| crystal | symmetry | system | method | remark | result |
|---|---|---|---|---|---|
| Pt2NiCu3 | I41/amd | (001) surface, 22.0 Å film | PBEsol | - | work function 5.38 eV |
| MoVSe4 | P-3m1, no. 164 | In atom occupying a vanadium lattice site, 1 in 6 | r2SCAN+D3(BJ) | - | density of states within about 0.4 eV of the Fermi level 0.253 states/eV per atom; spin polarisation near the Fermi level 27.92 %; net spin moment of the cell 4.604 μB; largest spin moment on one atom 1.119 μB |
| SrRhGa | P4/nmm, no. 129 | (1 0 1) facet, 15.0 Å film | PBEsol | - | density of states within about 0.2 eV of the Fermi level 0.656 states/eV per atom |
| LaCu2InO4 | P-3m1, no. 164 | - | MACE-MPA-0 (machine-learned potential) | without LO-TO splitting | top optical phonon 676 cm-1 |
| W4CoCuAl10 | P4/mmm | Re substituting for W (next to 8 Al and 4 Cu), 25% Re | r²SCAN | - | density of states within about 0.4 eV of the Fermi level 0.292 states/eV per atom; spin polarisation near the Fermi level -16.68 %; net spin moment of the cell 2.369 μB; largest spin moment on one atom 1.622 μB |
| Rb2VF4 | I4/mmm, no. 139 | neutral F monovacancy (next to 2 V), 28-atom cell, from the pure elements | r2SCAN+rVV10 | - | defect formation energy 6.69 eV |
| ZnWO4 | P21/c, no. 14 | - | vdW-DF3-opt1 | - | theoretical band gap 0.82 eV |
| wolframite-type InVO4 | P2/c | (001) surface, 7.4 Å film | HSE06 | - | ionization energy 7.39 eV |
| Al3B2As5 | I-4m2 | (100) surface, 7.4 Å film | LDA | - | ionization energy 4.86 eV |
| KMnCl3 | I4/mcm, no. 140 | neutral Mn monovacancy, 30-atom cell | LDA | - | net spin moment of the cell 3 μB; largest spin moment on one atom 4.224 μB |
| ordered Hf3Ta2Al0.5Ga0.5C2 | Cm, no. 8 | - | MACE-MPA-0 (machine-learned potential) | - | bulk modulus 157 GPa |
| ordered InP0.75As0.25 | P3m1, no. 156 | neutral In monovacancy (site 4 of 4), 32-atom cell | HSE06 | - | theoretical widest gap near the Fermi level 0.903 eV; theoretical gap between filled and empty levels 0.000 eV |